First-principles data

HSE06 ΔSCF on r2SCAN geometries run on monoclinic IGZO (space group P2/m), (W(In) + N(O)) complex, Ga and Zn ordered in rows, charge +2, on the In site with 6 O at 2.17 to 2.23 Å and the O site with 1 Ga at 1.94 Å and 3 In at 2.21 to 2.23 Å, atom: W with 1 N at 1.80 Å and 5 O at 1.95 to 2.35 Å, part of the defect (remark: such values missed their lab check, which had only other elements) finished: core-level W 4f binding-energy shift (relative to W on Ga's site at charge +3) = -1.30 eV
HSE06-D3(BJ)//r2SCAN+rVV10 run on amorphous SiO2 with 4.1 OH per nm², reaction O-H* + Ge2H6 → O-GeH3* + GeH4, 1.45 nm² cell (remark: r2SCAN+rVV10 missed its lab check on barriers; one patch of a glass that a learned potential made; the slab has a lower form) finished: activation barrier (from the adsorbed state) = 2.18 eV, transition-state energy (relative to the separated reactants) = 1.48 eV
RPBE on rescaled r2SCAN geometries run on hexagonal ruthenium (space group P6_3/mmc), free-standing [10-10] NW (diameter 0.94 nm), periodic cell containing 24 atoms (remark: this method missed its lab check on elements' work functions) finished: work function = 4.18 eV
r2SCAN+rVV10 run on dimerized Si(100)-(2×1) surface saturated with one H atom per dimer atom, reaction Mo(NMe2)4 → Mo(NMe2)3* + NMe2* (opening one of the surface's Si-Si bonds; Mo(NMe2)4 = tetrakis(dimethylamido)molybdenum), 1.18 nm² of surface per supercell (remark: a structure isn't fully relaxed; an unconfirmed saddle) finished: lower bound on the transition state's imaginary frequency = 34 cm-1